Simulation summary

With BLYP+U, we obtain for HfY₂SiO₇ (Cm, no. 8) an effective mass of electrons of 0.50 m0.